KCoO2 in #129
functional: r²SCAN+U
density: 3.78 g/cm3
energy relative to the most stable decomposition products: -36 meV atom⁻¹
observed: density 3.65 g/cm³ (tetragonal, powder, directly measured, not X-ray density)

Mo2TeBr5 in C2/m
functional: r²SCAN+D4
density: 5.20 g/cm3
energy relative to the most stable decomposition products: 51 meV atom⁻¹

HgHfF6 in R-3
functional: r2SCAN
density: 6.30 g/cm3
energy relative to the most stable decomposition products: 44 meV atom⁻¹
cohesion energy: 4.62 eV/atom

Rb3As7 in #11
functional: r²SCAN+rVV10
density: 3.77 g/cm3
energy relative to the most stable decomposition products: 41 meV atom⁻¹
cohesion energy: 2.81 eV/atom

NbIr2B2 in #9
functional: PBE
density: 14.17 g/cm3
energy relative to the most stable decomposition products: 27 meV atom⁻¹
cohesion energy: 7.33 eV/atom
electronic density of states at the Fermi level N(E_F): 0.41 per eV per atom

K2PdBi2 in Cmcm
functional: r2SCAN
density: 5.35 g/cm3
cohesion energy: 2.53 eV/atom

CsAgCoF6 in #76
functional: r2SCAN
density: 4.51 g/cm3
energy relative to the most stable decomposition products: 12 meV atom⁻¹
cohesion energy: 3.65 eV/atom

Rb6AlSb3 in #11
functional: r²SCAN+rVV10
density: 3.79 g/cm3
energy relative to the most stable decomposition products: -37 meV atom⁻¹
cohesion energy: 2.28 eV/atom

EuRhCu4 in #187
functional: r2SCAN
density: 9.14 g/cm3
energy relative to the most stable decomposition products: 39 meV atom⁻¹
cohesion energy: 4.05 eV/atom
electronic density of states at the Fermi level N(E_F): 0.87 per eV per atom

RbBiAl2O6 in #12
functional: r²SCAN+rVV10
density: 4.73 g/cm3
energy relative to the most stable decomposition products: 107 meV atom⁻¹
cohesion energy: 5.03 eV/atom

CaFeVO5 in P212121
functional: r2SCAN
density: 3.79 g/cm3
energy relative to the most stable decomposition products: 62 meV atom⁻¹
cohesion energy: 5.74 eV/atom

K2NaAuH5 in #140
functional: r2SCAN
density: 3.28 g/cm3
cohesion energy: 2.14 eV/atom
electronic density of states at the Fermi level N(E_F): 0.163 per eV per atom

β-NaAlO2
functional: r2SCAN
density: 2.77 g/cm3
energy relative to the most stable decomposition products: -107 meV atom⁻¹
cohesion energy: 5.40 eV/atom
observed: density 2.69 g/cm³

Sr4ZnRe2O12 in #166
functional: r2SCAN
density: 6.83 g/cm3
cohesion energy: 5.54 eV/atom

Ta2H in #77
functional: r2SCAN
density: 15.48 g/cm3
energy relative to the most stable decomposition products: 62 meV atom⁻¹
cohesion energy: 6.21 eV/atom
electronic density of states at the Fermi level N(E_F): 0.72 per eV per atom

TaSCl in #160
functional: r²SCAN+rVV10
density: 7.18 g/cm3
cohesion energy: 5.62 eV/atom